InGaZnO4 in a low-density amorphous state at 4.75 g/cm³, O atom (bonded to 2 In and 1 Ga; 2.89 Å from the defect) at an O vacancy (charge +2; the missing O was bonded to 2 In and 1 Zn; nearest metals In at 2.5 Å, Zn at 2.6 Å, In at 2.7 Å, Ga at 3.3 Å and Ga at 3.6 Å) by r2SCAN meta-GGA (remark: such values missed their lab check; a learned potential made the glass; the structure isn't a minimum in HSE06; includes a lasting rearrangement of the glass) -> ¹⁷O NMR quadrupolar coupling parameter C_Q 6.96 MHz, EFG asymmetry parameter η 0.60